Calculated properties

VNi$_5$Pt$_2$ [Pbam] was studied in r²SCAN, where its average Bader volume per V atom equals 8.9 Å^3, its average Bader volume per Ni atom equals 10.6 Å^3 and its average Bader volume per Pt atom equals 17.1 Å^3.
palladium monotelluride (PdTe) [Imm2] was studied in r²SCAN, where its average Bader volume per Pd atom equals 19.3 Å^3 and its average Bader volume per Te atom equals 27.5 Å^3.
Within r2SCAN+rVV10, bismuth antimonide (BiSb) [R$\bar{3}$m] is found to have an average Bader volume per Bi atom of 34.5 Å^3 and an average Bader volume per Sb atom of 32.0 Å^3.
Y$_3$TiNi$_8$ [R3m] was studied in r²SCAN, where its average Bader volume per Y atom equals 14.1 Å^3, its average Bader volume per Ti atom equals 11.7 Å^3 and its average Bader volume per Ni atom equals 14.8 Å^3.